Simulation summary

Ac2Ga7Mg [P-4m2, #115] by r2SCAN meta-GGA → total DOS at the Fermi energy calculated with SOC 0.26 per eV per atom